Crystal, Symmetry, System, experimental value, Functional, Remark, Calculated energy band gap [eV]
cubic KTaO3, -, +1.2% [001]/[110] shear strain, "unstrained KTaO3 (perovskite, Pm-3m): band gap 3.5 eV", SCAN, -, 2.52
Ta3Hg, Pm-3n, -, -, HISS, -, 0.00
LiBiTi2O6, P4mm, -, -, LDA+U, doubtful: it relaxed to a cell whose proportions differ from the given one's by over 8%, 2.83
Mg2Sn2P3As, C2, +0.75% equibiaxial strain in (001), -, SOGGA, -, 1.08